Computed values

We ran r2SCAN+rVV10 on a free-standing (011) film of 8 cation layers cut from monoclinic (P21/c) ZrO2 (at -1.5% biaxial strain, bare) (remark: not checked against measurements) and found that its bond length averaged over cation layer 1 as counted from each of the two surfaces is 2.075 Å, its bond length averaged over cation layer 2 as counted from each of the two surfaces is 2.120 Å, its bond length averaged over cation layer 3 as counted from each of the two surfaces is 2.140 Å and its bond length averaged over cation layer 4 as counted from each of the two surfaces is 2.137 Å.